Simulation summary

We ran LAK on Ag1 Pt1 Sb2 Yb2 (space group P-4m2, No. 115) (remark: doubtful: it includes the strain energy of another functional's geometry) and found that its energy of mixing from YbPtSb and YbAgSb in the F-43m structure is 15.68 meV/atom.